Q: What does r2SCAN+rVV10 give for Pb2AsAt (R-3m, rhombohedral)?
A: The 450 nm reflectance is 65 %, the 550 nm reflectance is 57 %, the 633 nm reflectance is 54 % and the 650 nm reflectance is 53 %.

Task: estimate the r2SCAN+U result for Ni5Sb(PO4)6 (R3).
Answer: ΔH_f -1.89 eV per atom

Task: estimate the r2SCAN result for Zr3Rh2PdZnIn2 (Amm2, orthorhombic).
Answer: electric field gradient V_zz at Rh 13.9 ×10²¹ V/m², electric field gradient asymmetry η at the rhodium nucleus 0.36, electric field gradient V_zz at Pd 5.10 ×10²¹ V/m², electric field gradient asymmetry η at the palladium nucleus 0.44, Pd quadrupolar coupling magnitude 81.4 MHz and highest Pd NQR frequency 23.6 MHz

Task: estimate the r2SCAN+rVV10 result for Ba3Sr3Sb4As2 (P-62m, hexagonal).
Answer: m_n* parallel to the (001) plane 1.9 m_0 and electron effective mass along c 0.051 m_0

Task: estimate the r2SCAN result for NdRuSn3 (Pm-3n, cubic) (remark: metallic, and in good metals electrons carry most of the heat).
Answer: Pugh's ratio B/G 2.46, longitudinal sound velocity 4.18 km s⁻¹, transverse sound velocity 2.14 km s⁻¹, average acoustic velocity 2.40 km s⁻¹, T_D 251 K and theoretical minimum κ_L 0.58 W/mK

Task: estimate the r2SCAN result for SrLaPt2As2 (P-3m1, trigonal).
Answer: average interband contribution to Im(ε) in the 800–2500 nm range 19

Q: What does r2SCAN give for Ti2Ni3CuAl2 (P3m1, trigonal)?
A: The average interband contribution to Im(ε) in the 800–2500 nm range is 25.

Q: What does r2SCAN+U shifted to the HSE06 gap give for TiVO3 (R-3, rhombohedral)?
A: The ordinary index n_o at 589 nm (E ⊥ c) is 3.85 and the n_c(589 nm) is 5.08.

Task: estimate the r2SCAN result for Ca4PdAg2 (R-3m, rhombohedral).
Answer: imaginary part of the interband dielectric function at 3 eV 4.2 and imaginary part of the interband dielectric function at 5 eV 3.2

Task: estimate the r2SCAN result for Sc2Cu2Ag (P4/mbm, tetragonal).
Answer: unscreened Drude plasma energy 3.66 eV, minimum unscreened plasma energy over polarizations 3.28 eV, lowest plasmon frequency 11.59 eV, LSPR quality factor −ε′/ε″ (λ = 633 nm) 0.62, fraction of incident sunlight absorbed by an opaque specimen 38 % and VLT (10 nm film) 41 %

Q: What does r2SCAN give for La2Zn4GaSi3 (P-4m2, tetragonal)?
A: The average interband contribution to Im(ε) in the 800–2500 nm range is 35.

Task: estimate the r2SCAN+rVV10 result for C12H8CdN2O4S (P-421m, tetragonal).
Answer: bulk modulus B_0 37 GPa

Task: estimate the r2SCAN+rVV10 result for RbGe2SbCl8 (P-1, triclinic).
Answer: Ge–Cl nearest-neighbor distance 2.25 Å, Sb–Cl nearest-neighbor distance 2.60 Å and Rb–Cl nearest-neighbor distance 3.25 Å

Q: What does r2SCAN give for Ba2Pd4Ge3As (P-4m2, tetragonal)?
A: The number of 5p electrons per barium atom in filled states is 6.0, the occupied Ba 5p band centre relative to E_F is -13.28 eV, the number of 4d electrons per palladium atom in filled states is 9.3, the occupied Pd 4d band centre relative to E_F is -3.32 eV, the number of 4s electrons per germanium atom in filled states is 1.6 and the occupied Ge 4s band centre relative to E_F is -8.48 eV.

Q: What does r2SCAN+rVV10 give for BaTm2Te4 (Pnma, orthorhombic)?
A: The ΔH_f is -1.81 eV per atom.

Task: estimate the r2SCAN+rVV10 result for La6Ir2SeS3 (C2/m, monoclinic).
Answer: average interband contribution to Im(ε) in the 800–2500 nm range 19